* bare (110) face of tungsten, reaction HfCp2Cl2 → C10H9Cl2Hf* + H* (by C-H scission; HfCp2Cl2 = dichlorobis(cyclopentadienyl)hafnium) at a full inhibitor layer of aniline (bound by aniline → C6H6N* + ½ H2; 2.7 per nm²), less one molecule per cell,, lateral cell area: 1.48 nm²: r²SCAN+rVV10 QTAIM charge of the reacting W atom at the transition state 0.24 e, QTAIM charge of the reacting C atom at the transition state -0.29 e, QTAIM charge of the reacting H atom at the transition state -0.08 e